{"formula": "PbSiS4", "sg": "I-4", "xc": "DFT-LDA", "remark": "doubtful: it relaxed to a cell whose proportions differ from the given one's by over 8%", "volume [Å^3/atom]": 23.6}
{"formula": "tetragonal MoRuRhSi", "sg": "I4/mmm", "xc": "r2SCAN meta-GGA", "remark": "doubtful: the cell and its end members may not have kept one structure", "energy of mixing ΔE_mix (reference states: MoRu2Si and MoRh2Si, both in space group P4/mmm) [meV per atom]": -27.77}